Calculated properties

| Compound | Symmetry | System | Theory | Result |
|---|---|---|---|---|
| Sb4Se3 | R-3m | +2% uniaxial strain along [1-100] | MACE-MPA-0+D3(BJ) (machine-learned potential) | lowest optical phonon at the zone centre (negative if imaginary) 42.27 cm⁻¹ |
| LaZnGa2 | R-3m | on the lattice of LaAuGa2 | r2SCAN | lowest optical phonon at the zone centre (negative if imaginary) 75.84 cm⁻¹; resistivity from phonons at 300 K (in the basal plane) 31.85 μΩ cm; resistivity from phonons at 300 K (along c) 38.38 μΩ cm; electron-phonon coupling constant λ 0.480; electrons' mean free path at 300 K 6.907 nm |
| Hg2Zn2S3Te | P3m1 | - | MACE-MPA-0 (machine-learned potential) | lowest optical phonon at the zone centre (negative if imaginary) 20.37 cm⁻¹ |
| Ba2AgCu | P4/mmm | - | PBEsol | lowest optical phonon at the zone centre (negative if imaginary) 44.99 cm⁻¹; resistivity from phonons at 300 K (in the basal plane) 34.06 μΩ cm; resistivity from phonons at 300 K (along c) 41.61 μΩ cm; electron-phonon coupling constant λ 0.707; electrons' mean free path at 300 K 3.594 nm |
| Fe5Co | Cmmm | - | PBEsol | lowest optical phonon at the zone centre (negative if imaginary) 181.0 cm⁻¹ |
| Cd2Fe3Si | R-3m | - | HSE12s | lowest optical phonon at the zone centre (negative if imaginary) 102.6 cm⁻¹ |
| CaPdNiP2 | I-4m2 | - | PET-OMat-S (machine-learned potential) | lowest optical phonon at the zone centre (negative if imaginary) 94.66 cm⁻¹ |
| CsRbLi2S2 | P4mm | - | PBEsol | lowest optical phonon at the zone centre (negative if imaginary) 66.31 cm⁻¹; mean lattice thermal conductivity at 300 K 1.699 W/(m K); lattice thermal conductivity across the c axis at 300 K 2.172 W/(m K); lattice thermal conductivity along the c axis at 300 K 0.754 W/(m K); mean lattice thermal conductivity at 300 K with a single isotope of each element 1.709 W/(m K); mean electronic relative permittivity 4.124 |
| In7P2As2Sb3 | R3m | - | PBEsol | lowest optical phonon at the zone centre (negative if imaginary) 21.58 cm⁻¹ |
| YZrSb | P4/nmm | - | r2SCAN | lowest optical phonon at the zone centre (negative if imaginary) 88.98 cm⁻¹ |
| Zr2PdSb3 | P-4m2 | +1.5% biaxial strain in the (001) plane | PET-OMat-S (machine-learned potential) | lowest optical phonon at the zone centre (negative if imaginary) 66.77 cm⁻¹ |
| In3BAsSb3 | R3m | - | PET-OMat-S (machine-learned potential) | lowest optical phonon at the zone centre (negative if imaginary) 31.28 cm⁻¹ |